## LaAlO3 [Imma]
GGA-PBE results
calculated band gap: 3.84 eV
lab value: LaAlO3 (perovskite, R-3c): band gap = 5.6 eV

## tetragonal AgCuGa2Se4 [I-4], neutral Cu-site vacancy (VCu), 32-atom supercell, referenced to the pure elements
GGA-PBEsol results
defect formation energy: 0.54 eV

## trigonal TiTaNbC3 [P3m1], Mo at the Ta position (MoTa), 1 in every 4 substituted
LDA results
substitutional energy: 1.46 eV

## theta-Al2Cu [I4/mcm], neutral N interstitial, 24-atom cell, Al-rich
r²SCAN results
remark: doubtful
defect formation energy: -1.37 eV

## trigonal TiMoSe2Te2 [P3m1]
rev-vdW-DF2 results
density of states N(E) averaged over approximately EF ± 0.4 eV: 0.443 states/eV per atom

## Fe2Co3Mn3 [Pmmm]
GGA-PBE results
remark: doubtful
magnetization M: 0.57 μB per atom

## Ga2NP [R3m], (11-20) surface, 7.1 Å film
GGA-PBE results
EA: 4.36 eV

## rhombohedral Na3SbSeS3 [R3m], Sn at the Sb position (SnSb), 1 in every 4 substituted
r²SCAN results
unit cell dimension a: 10.04 angstrom
c lattice constant: 6.538 angstrom
doped-site bond distance d_avg, averaged over the 4 nearest neighbours: 2.430 angstrom
relative variation of the volume per atom: -0.981 %